Computed values

Calculations on the etch step (*As)(*AsH)(*F)InF2 → the surface without it + InF3(g) (InF3 leaving; once the site has reacted with 3 HF) on clean InAs(110) (periodic surface cell, 1.57 nm² in area) with ωB97M-V//r2SCAN+rVV10 (remark: not checked against measurements) yield a reaction energy to the separated products of 2.45 eV and a reaction energy of the product desorption step of 2.25 eV.

With DD-r2SCAN, we obtain for a complex of a Ca-on-La substitution and a Ca-on-La substitution in rhombohedral LAO (energetically preferred configuration in each charge state) (remark: rough, as the host's stress is far from linear; the supercell may bias an open shell's anisotropy; not checked against measurements) a lowest principal value of the force dipole tensor at defect charge q = +1, Fermi level at the top of the valence band (positive when it dilates the crystal) of -8.8 eV, an elastic dipole tensor, middle principal component, q = +1, E_F at VBM, positive if the defect expands the lattice of -2.2 eV and a maximum eigenvalue of the elastic dipole tensor P_ij for q = +1 and E_F = E_VBM (positive = expansive) of -0.1 eV.

Calculations on the reaction PtO(MeCp)* → Pt(MeCp)* + O* on Pt(111) with r2SCAN+rVV10//rev-vdW-DF2 (remark: this method puts whole depositions too far uphill; an adsorbate's ring lies on the surface, and has nearly left its metal) yield a reaction energy with each species adsorbed separately of -0.32 eV.

Calculations on the reaction Al-O + HCl → Al-Cl + H-O of one molecule with one Al-O bond in a-Al2SiO5 (one typical site: 1.81 Å bond, attacked Al with 4 O neighbors, leaving O with 1 Si and 2 Al neighbors, angles to the bond 112° and 122°) with r2SCAN+rVV10 (remark: not checked against measurements; a learned potential made the glass; other bonds change too; the search is unsure in glasses with a metal) yield a relative energy ΔE of the reactant complex (free gas + empty glass = 0) of -0.18 eV.

Calculations on Au migration by the interstitial mechanism in Pd2Si in P-62m with optB86b-vdW on r2SCAN geometries (remark: not checked against measurements; the whole cell distorts, so it may depend on the cell's size) yield an in-plane migration barrier, (001) plane of 3.43 eV, an E_m (3D), upper bound of 3.43 eV and a transition-state solution energy of Au, highest saddle, vs. elemental bulk Au of 4.22 eV.

With GGA-PBEsol, we obtain for (Ga, V) co-doped rutile TiO2 with 1 Ga and 1 V on Ti sites in 16 formula units (single-domain Cm phase, lowest-energy configuration sampled, clamped at its stress-free lattice, 0 K, parent rutile axes ordered a ≤ b) (remark: the same calculation in r2SCAN+rVV10 missed its lab check; the cell is polar, so this may be a frozen ferroelectric's response; undoped rutile TiO2 comes out much too soft) a lowest principal static dielectric constant of 169, a second-largest principal static dielectric constant of 278 and a highest principal value of the static permittivity tensor of 285.

With HSE, we obtain for a complex of a substitutional O impurity and a substitutional Sn impurity in diamond (carbon) (energetically preferred configuration in each charge state) a formation energy change ΔE_form at the VBM for defect charge -1 and a -1.5% hydrostatic change in cell volume of 851 meV, a formation energy change ΔE_form at the VBM for defect charge -1 and a +1.5% hydrostatic change in cell volume of -834 meV, a ΔE_f at -2% biaxial strain in the (001) plane, lowest-energy defect orientation, q = -1, E_F = E_VBM of 1556 meV, a ΔE_f at +2% biaxial strain in the (001) plane, lowest-energy defect orientation, q = -1, E_F = E_VBM of -2366 meV, a ΔE_form (-1% strain, uniaxial stress ∥ [110], q = -1, E_F at VBM, most stable orientation) of 132 meV and a ΔE_form (+1% strain, uniaxial stress ∥ [110], q = -1, E_F at VBM, most stable orientation) of -767 meV.

Calculations on an Ir-on-Pb substitution in ordered PbZr0.5Ti0.5O3 in R3m, no. 160 (lattice site of multiplicity 3 and Wyckoff letter a, bonded to 9 O, bond lengths averaging 2.77 Å) with HSE (remark: a lower state may be missing) yield a zero-phonon line energy E_ZPL for capture of an electron by the defect with charge 0 of 2.05 eV, a Franck–Condon shift for electron capture at charge 0 of 0.92 eV, a mean phonon energy of the q → q − 1 electron-capture transition with q = 0 of 61 meV, a lower bound on the Huang–Rhys factor S for electron capture in charge state 0 of 15.1, a classical nonradiative multiphonon (NMP) barrier for electron capture in charge state 0 of 0.35 eV and a free-to-bound emission peak (radiative electron capture, initial q = 0) of 1.13 eV.

Calculations on a surface Si atom (bonded to 3 Co and 2 Si, and to Cl of the adsorbate; level with the adsorbate-free surface's top heavy atom) beside intact adsorbed MoOCl4 on clean CoSi2(111) with the surface stacking sequence Si/Co/Si (at a coverage of 0.91/nm²) with r2SCAN+rVV10 (remark: partly dissociated, with a bond stretched by over 18%; at best metastable, as a reacted form is lower) yield a shortest Si–Co bond of 2.26 angstrom, a largest bond length d(Si–Co) of 2.30 angstrom, a minimum bond distance r_min(Si–Si) of 2.54 angstrom, a maximum Si–Si bond length of 2.59 angstrom and a silicon–chlorine bond distance to the adsorbate of 2.23 angstrom.

Calculations on N_C at the Si core of the 30° Shockley partial dislocation in silicon carbide (SiC) in F-43m, no. 216 (Burgers vector 1/6⟨112⟩, line along ⟨110⟩, glide plane (111), core structure: glide set, with its core atoms paired along the line, one defect per 12.3 Å of line) with r²SCAN yield a nearest-neighbour distance of N in the bulk, charge state +1 of 1.91 angstrom and a q_Löwdin(N), bulk, defect charge +1 of -0.86 e.

With r2SCAN+rVV10, we obtain for the etch step (*O)2SiF2 + HF(g) + HF(g) → (*O)SiF3 + *OH + HF(g) (HF breaking the Si-O back bond, with a second HF as the proton's relay; once the site has reacted with 2 HF) on clean α-quartz SiO2(0001) with siloxane-bridge termination (simulation box with 1.44 nm² in-plane area) (remark: one edge is a state of the slab's back) a vacuum-aligned lowest unoccupied level of the product slab, free of gaseous products of -2.39 eV.

With r²SCAN, we obtain for Be on Al's site next to a vacancy of Al in wurtzite AlN in P63mc (in its lowest form at each charge) (remark: the spin is unsure; not checked against measurements) a lowest principal elastic dipole moment at charge 0 (positive sign: defect expands the lattice) of 0.8 eV, an intermediate eigenvalue of the elastic dipole tensor in charge state 0 (positive for lattice expansion) of 0.9 eV and a largest eigenvalue of the defect force-dipole tensor at charge 0 (positive when the defect expands the lattice) of 3.8 eV.

With r2SCAN on HSE06 geometries, we obtain for a Pt-on-Zn substitution in B4 zinc(II) oxide (charge -1, spin 1/2, about Cs symmetry, nucleus: O with 4 Zn at 1.94 to 1.99 Å, 3.18 Å from the atom with the most spin) (remark: in a test radical the isotropic part was over 25% off the all-electron value) a Fermi contact hyperfine coupling a_iso of ¹⁷O of -11.0 MHz and an anisotropic ¹⁷O hyperfine coupling constant b (A∥ = a + 2b) of -1.66 MHz.

With r²SCAN, we obtain for dimolybdenum carbide (Mo2C) in Pbcn, no. 60 (ζ-Fe2N-type structure (a < c < b), uniaxial tension along [100], other stresses relaxed) a Mo-C bond length (most elongated bond of this type) under a tensile strain of 0% of 2.104 angstrom, a Mo-C bond length (most elongated bond of this type) under a tensile strain of 1% of 2.106 angstrom, a Mo-C bond length (most elongated bond of this type) under a tensile strain of 2.5% of 2.111 angstrom, a Mo-C bond length (most elongated bond of this type) under a tensile strain of 5% of 2.119 angstrom, a Mo-C bond length (most elongated bond of this type) under a tensile strain of 7.5% of 2.128 angstrom and a Mo-C bond length (most elongated bond of this type) under a tensile strain of 10% of 2.138 angstrom.

With GGA-PBEsol, we obtain for the band of the symmetric Si-Cl stretch of Cl bonded to Si (mixed with the Si-Si stretch of Si bonded to three Cl and Si; the higher in wavenumber of 2 such; one mode per cell) at the reacting site after the step SiHCl3(g) → SiCl3* + H* (at the two atoms of one dimer (bare Si and bare Si)) on adsorbate-free Si(001)-(2x1) (computational cell 2.4 nm² in area) (remark: not checked against measurements; the product may have lower forms; rough, from few k-points) an in-plane IR intensity per cell (x + y) of 140 km/mol.

With harmonic transition-state theory on r2SCAN+rVV10//rev-vdW-DF2, we obtain for the reaction N2H4* → NH2NH* + H* on Mo(110) precovered with 2.7 N(CH3)2 per nm² (1.12 nm² cell) (remark: the same calculation in rev-vdW-DF2 missed its lab check on clean surfaces' barriers) a base-10 logarithm of the forward reaction rate constant in s⁻¹ at 200 °C of 10.0, a base-10 logarithm of the forward reaction rate constant in s⁻¹ at 300 °C of 10.5, a base-10 logarithm of the forward reaction rate constant in s⁻¹ at 400 °C of 10.8 and a common logarithm of the rate constant of the back reaction in s⁻¹ per site, at 300 °C and unit coverages of -4.0.

With rev-vdW-DF2, we obtain for the transition state for H penetration into the Ru(10-11) surface (end states: most stable surface site and most stable subsurface site down to 2.15 Å, moving atom: the most weakly adsorbed of 7 H per cell (10.6 nm⁻²), others remain adsorbed) (remark: the saddle leads to a state with another adatom moved) a largest atomic displacement in the host lattice caused by all the cell's hydrogen atoms together of 0.23 angstrom and a H-induced host strain energy (supercell total for all H atoms) of 0.46 eV.

Calculations on Sb diffusing by the vacancy mechanism in rhenium (Re) in P6_3/mmc, no. 194 (replacing rhenium, with a rhenium-site vacancy as its partner) with PBEsol on r2SCAN geometries (remark: not checked against measurements) yield an activation energy for migration in the [001] direction of 2.13 eV, an E_m (3D), upper bound of 2.16 eV, a highest saddle-point energy for solute jumps, relative to the most stable solute–vacancy pair of 1.00 eV and a solute–vacancy binding enthalpy at 0 K (positive when the pair is bound) of 0.67 eV.

Calculations on the reaction Ti(cyclo[CCHCHCHCH])Cl3* → TiCl3* + cyclo[CCHCHCHCH]* on Si/Ti-terminated C54-TiSi2(131) (axes a < b < c) with harmonic transition-state theory on optB88-vdW//rev-vdW-DF2 (remark: the same calculation in rev-vdW-DF2 missed its lab check on barriers; an adsorbate's ring lies on the surface, and has nearly left its metal; close to its periodic image, so may depend on the cell's size; the saddle has no imaginary mode on a rigid slab; the barrier may be too low, as DFT didn't follow the whole path; the saddle is mainly another motion than the bond's breaking) yield a base-10 logarithm of the forward reaction rate constant in s⁻¹ at 200 °C of 0.8, a base-10 logarithm of the forward reaction rate constant in s⁻¹ at 300 °C of 2.9 and a base-10 logarithm of the forward reaction rate constant in s⁻¹ at 400 °C of 4.4.

With TASK on r2SCAN geometries, we obtain for InAlP2 (P-4m2) with 6.25% of the P sites occupied by Ge (1.4×10²¹ cm⁻³) (non-SOC calculation, ordered alloy host at its undoped r2SCAN lattice constants, periodic neutral impurity array) (remark: not checked against measurements; its carriers are neither clearly free nor bound; the valence band edge is ill-defined) a doping-induced shift of the lowest level of the split valence band edge (minority spin) of -0.581 eV, a minority-spin spectral weight of the lowest level of the split valence band edge of 8 %, a ΔE on doping, 2nd-lowest split VBM level (minority spin) of -0.334 eV, a spectral weight of the next-to-lowest minority-spin level formed by the splitting of the top of the valence band of 20 %, a change in energy on doping of the third-lowest level of the split valence band edge, minority spin of 0.289 eV and a minority-spin spectral-weight fraction of the third-lowest VBM-derived level of 41 %.

With r2SCAN+rVV10, we obtain for a neutral Zn atom on In's site in clean (110)-oriented InAs surface (slab model with a 1.57 nm² lateral cell) an average Zn–host bond length in the topmost atomic layer of 2.43 angstrom, a mean distance from Zn in the second atomic layer to its bonded host neighbours of 2.50 angstrom, a mean distance from Zn in the third atomic layer to its bonded host neighbours of 2.48 angstrom, a mean length of the Zn atom's bonds to the host in the fourth atomic layer of 2.48 angstrom and an average Zn–host bond length for Zn in the sixth atomic layer of 2.48 angstrom.

Calculations on an O atom (neighbours Ga at 1.86 Å (which has 4 O), Ga at 1.86 Å (3 O), Zn at 2.01 Å (4 O); 2.89 Å from the defect) at an O vacancy holding one H (charge 0; as H on metal; the missing O was bonded to 2 Ga and 1 Zn; nearest metals Ga at 1.8 Å, Ga at 1.8 Å, Ga at 3.5 Å, Zn at 3.6 Å and Zn at 3.6 Å) in gallium zinc oxide (amorphous, 1 Ga per 1 Zn) with r²SCAN (remark: not checked against measurements; a learned potential made the glass; this form is never the stable one in HSE06) yield a ¹⁷O a_iso of -86.0 MHz, a smallest-magnitude principal value of the ¹⁷O hyperfine tensor of -72.0 MHz, an intermediate-magnitude ¹⁷O A-tensor principal component of -73.0 MHz and a ¹⁷O hyperfine coupling A_zz (largest-magnitude principal value) of -113 MHz.

With rev-vdW-DF2, we obtain for the band of the bend of OH bonded to Hf and In (the lower in wavenumber of 2 such; one mode per cell) at the reacting site after the step O-HfCl3* + H2O → O-HfCl2(OH)* + HCl (earlier: HfCl4 binds at O-H and loses Cl as HCl) on OH-terminated amorphous InGaZnO4 (6.9 OH nm⁻²) (computational cell 1.2 nm² in area) (remark: not checked against measurements; one small patch, and a learned potential made the glass; other bonds also changed, which the equation doesn't show; the product may have lower forms; less sure, as it couples to atoms that were held) an IR intensity per cell with the field normal to the surface of 3.5 km/mol.

With LAK on r2SCAN geometries, we obtain for an In atom (bonded to 4 O and 1 H; to 5 O without the defect; 2.12 Å from the defect) at an O vacancy holding one H (charge +1; as H on metal; the missing O was bonded to 2 In and 2 Ga; nearest metals Ga at 1.9 Å, In at 2.1 Å, In at 2.3 Å, Ga at 2.5 Å and Ga at 3.7 Å) in amorphous In-Ga oxide (In:Ga = 1:2) (remark: such values missed their lab check, which had only other elements; a learned potential made the glass; the structure isn't a minimum in HSE06) a QCC C_Q for In-115 of 277 MHz.

Calculations on Al(CH3)BrCl(ads) → Al(CH3)Br(ads) + Cl(ads) on Al-terminated D023-ZrAl3(110) with rev-vdW-DF2 (remark: this method puts whole depositions too far uphill) yield a reaction energy with each species adsorbed separately of -0.01 eV.

With transition-state theory on r2SCAN+rVV10, we obtain for the reaction Si-CH3 + CH3OH → Si-OCH3 + CH4 of one molecule with one Si-CH3 bond in low-k organosilicate glass (SiCOH) with a 1:3 CH3:Si ratio (Si30C10O55H30 supercell) (single site chosen for a low-energy product: bond length 1.83 Å, Si under attack with 3 O and 1 C neighbors, departing C with 3 H and 1 Si neighbors and angles to the bond of 110°, 111° and 112°) (remark: not checked against measurements; the glass is a bond-switching model; no tunnelling or back reaction) a common logarithm of the preexponential factor A in s⁻¹ (T = 25 °C, zero-point contribution included) of 12.4, a log₁₀ k (k in s⁻¹, from the reactant complex, 400 °C) of -5.4, a log₁₀ of the pseudo-first-order rate constant per bond in s⁻¹, in equilibrium with gas at 1 bar and 400 °C of -10.1, a common logarithm of the preexponential factor A in s⁻¹ (T = 400 °C, zero-point contribution included) of 11.5, a log₁₀ k (k in s⁻¹, from the reactant complex, 900 °C) of 1.5 and a log₁₀ of the pseudo-first-order rate constant per bond in s⁻¹, in equilibrium with gas at 1 bar and 900 °C of -4.2.

With harmonic transition-state theory on rev-vdW-DF2, we obtain for the Cu(acac)2* → Cu(CH3C(O)CHC(CH2)O)(acac)* + H* step on Al-terminated θ-CuAl2(001) with 2.7 C2H5 per 100 Å² preadsorbed (1.83 nm² cell, acac: acetylacetonate) (remark: this method missed its lab check on clean surfaces' barriers; the surface itself rearranges; it may split as it lands; may be too fast, as any rise to the separated fragments isn't counted) a base-10 logarithm of the forward reaction rate constant in s⁻¹ at 200 °C of 3.4, a base-10 logarithm of the forward reaction rate constant in s⁻¹ at 300 °C of 5.1 and a base-10 logarithm of the forward reaction rate constant in s⁻¹ at 400 °C of 6.3.

Calculations on an In atom (bonded to 5 O; 2.68 Å from the defect) at interstitial H (charge +1; as a hydroxyl; nearest metals In at 2.7 Å, In at 2.7 Å, In at 2.8 Å, Ga at 3.1 Å and In at 3.5 Å) in indium gallium oxide (amorphous, 3 In per 1 Ga) with HSE06 on r2SCAN geometries (remark: such values missed their lab check, which had only other elements; a learned potential made the glass) yield a QCC C_Q for In-115 of 128 MHz.

Calculations on the reaction O-Y(MeCp)2* + H2O → O-Y(MeCp)(OH)* + MeCpH (co-reactant's ligand exchange; following O-H* + Y(MeCp)3 → O-Y(MeCp)2* + MeCpH; the grafted Y is bonded to one O and one OH of the surface) on hydroxylated cubic bixbyite Y2O3(111) with 3.1 bridging OH groups per nm² (slab model with a 1.94 nm² lateral cell) with r2SCAN+rVV10 yield a ZPE correction to the activation barrier, relative to the adsorbed state of -0.16 eV, a change in the transition-state energy on including ZPE, versus separated reactants of -0.05 eV, a zero-point energy correction to the adsorption energy before reaction of 0.11 eV and a zero-point energy correction to the reaction energy from the separated reactants to the separated products of 0.02 eV.

With r²SCAN, we obtain for In2O3:Nb (Ia-3, [Nb] = 4.8×10²⁰ cm⁻³, 1.56% of In sites) (periodic array of neutral dopants, site beside 6 O, at the undoped r2SCAN lattice, site symmetry 2) (remark: not checked against measurements) a solute lattice expansion coefficient (linear strain per solute number density) of 2.52 Å^3 and a calculated change in E_g due only to the lattice strain from the dopants of -0.020 eV.

With rev-vdW-DF2//r2SCAN+rVV10, we obtain for amorphous HfO2 with 5.0 HBr nm⁻² adsorbed on the clean surface (periodic surface cell, 1.20 nm² in area) (remark: a rebuilt layer, which a real surface needn't reach; one patch of a glass that a learned potential made) a modification-induced vacuum level shift, measured against the potential deep inside the slab of 0.30 eV.

Calculations on the gas-phase protolysis AlH(CH3)2 + (CH3)3CNH2 → Al((CH3)3CNH)(CH3)2 + H2 with transition-state theory with Eckart tunneling on PBE0-D3(BJ)//ωB97X-D3(BJ) (remark: the same calculation in ωB97M-V missed its lab check on rates) yield a log₁₀ of the rate coefficient in cm³ molecule⁻¹ s⁻¹ at 100 °C in the high-pressure limit of -14.2, a log₁₀ of the rate coefficient in cm³ molecule⁻¹ s⁻¹ at 200 °C in the high-pressure limit of -14.4, a log₁₀ of the rate coefficient in cm³ molecule⁻¹ s⁻¹ at 300 °C in the high-pressure limit of -14.5 and a log₁₀ of the rate coefficient in cm³ molecule⁻¹ s⁻¹ at 400 °C in the high-pressure limit of -14.5.